Calculated properties

formula  symmetry  system  theory  band gap E$_g$ used in the calculation (HSE06 including spin–orbit interaction, overlap counted as negative) [eV]
rock-salt cadmium sulfide  Fm$\bar{3}$m, cubic  temperature: 600, bands: hse06, doping: 21  r²SCAN's bands fitted to HSE06's (with spin-orbit coupling)  1.23